Simulation summary

A15 Mo3Pt (Pm-3n)
functional: LAK
remark: doubtful: it includes the strain energy of another functional's geometry
formation energy: -0.08 eV per atom

Cs3RbSn4Sb4 (Cm)
functional: MACE-MPA-0 (machine-learned potential)
formation energy: -0.34 eV per atom

Mn6CoNi (No. 187), 1 + 1 superlattice
functional: RPA@r2SCAN
remark: doubtful: it includes the strain energy of another functional's geometry
formation energy: 0.06 eV per atom

L11 PtCu (No. 166)
functional: mBEEF
remark: doubtful: it includes the strain energy of another functional's geometry
formation energy: -0.20 eV per atom

SrLiIn2Sn (No. 107)
functional: r2SCAN meta-GGA
formation energy: -0.49 eV per atom

GaBiS (No. 12)
functional: r2SCAN+D3(BJ)
formation energy: -0.45 eV per atom

VB (Pnma)
functional: RPA@r2SCAN
formation energy: -0.84 eV per atom
experiment: VB (Cmcm): formation enthalpy = -33.1 kcal/mol (298 K)

ordered MgSnSb0.5P0.5As (No. 1), 2 + 2 superlattice
functional: SCAN
remark: doubtful: it includes the strain energy of another functional's geometry
formation energy: -0.29 eV per atom

ScInAl2Sb4 (No. 156), 1 + 1 superlattice
functional: SCAN
remark: doubtful: it includes the strain energy of another functional's geometry
formation energy: -0.17 eV per atom

Co2Cu2NiAg (Cm), 2 + 2 superlattice
functional: PET-OMat-S (machine-learned potential)
formation energy: 0.18 eV per atom

CsKNb2N4 (F-43m)
functional: DFT (PBEsol)
remark: doubtful: two programs disagree under PBEsol
formation energy: -0.83 eV per atom

perovskite SrGeO3
functional: SCAN
remark: doubtful: it includes the strain energy of another functional's geometry
formation energy: -2.50 eV per atom

ordered Mo0.5W0.5Si0.5Ge1.5 (No. 38), 1 + 1 superlattice
functional: PET-MAD-S 1.6 (machine-learned potential)
formation energy: -0.06 eV per atom

ordered Pd2AgZn0.5Hg0.5 (No. 51), 2 + 2 superlattice
functional: HSE06 hybrid DFT
formation energy: -0.37 eV per atom

ordered Mg0.75Zn0.25S0.5Te0.5 (No. 25)
functional: HSE06 hybrid DFT
formation energy: -1.12 eV per atom

Ca6SeTeS4 (No. 5)
functional: PET-OMat-S (machine-learned potential)
formation energy: -2.02 eV per atom

Hg2SnGeAs2P2 (C2), 1 + 1 superlattice
functional: vdW-DF2
remark: doubtful: it includes the strain energy of another functional's geometry
formation energy: 0.17 eV per atom

ordered Mo0.5W0.5Co4Pt (No. 31), 2 + 2 superlattice
functional: r2SCAN+rVV10
remark: doubtful: it includes the strain energy of another functional's geometry
formation energy: -0.02 eV per atom

ordered Sr0.5Ca0.5AuZn (No. 26), 1 + 1 superlattice
functional: r2SCAN+SOC
remark: doubtful: it includes the strain energy of another functional's geometry
formation energy: -0.64 eV per atom

Cd4Ag (No. 87)
functional: DFT (PBEsol)
formation energy: -0.01 eV per atom

VPdPt4 (No. 12)
functional: MACE-MPA-0 (machine-learned potential)
formation energy: -0.31 eV per atom

LaYIr2AlGa2 (No. 8), 2 + 2 superlattice
functional: DFT (PBEsol)
formation energy: -0.76 eV per atom

Hf2HgN (No. 194)
functional: HSE06 hybrid DFT
formation energy: -1.04 eV per atom

Si4N4SO (No. 8)
functional: SevenNet-l3i5 (machine-learned potential)
formation energy: -1.28 eV per atom